## HfTaSe$_4$ in No. 10, element: Se
r2SCAN, with a core hole results
mean Se 3d5/2 binding energy with a core hole: 53.68 eV
range of the Se 3d5/2 binding energies over the sites: 0.47 eV